Calculated properties

crystal & system & method & volume/cation [Å^3] & c/a ratio \\
\hline
layered hexagonal polymorph of Al₀.₆₇Sc₀.₃₃N (kept unbuckled) containing 4.17% calcium in its cation sublattice and 4.17% oxygen in its anion sublattice & stress-free, one quasi-random Al30Sc16Ca2N46O2 cell & r2SCAN+rVV10 & 22.32 & 1.259 \\